HISS run on oxygen vacancy with 2 incorporated hydrogen atoms near the interface of monoclinic HfO2(001) on amorphous SiO2, 5.9 Å from interface 1 in m-HfO2 (remark: one site in one model; an unsure charge correction; its depth differs with its charge; the same calculation in HSE06 missed its lab check) finished: thermodynamic transition level ε(-2/-4) referenced to the valence band maximum of monoclinic HfO2 = 6.35 eV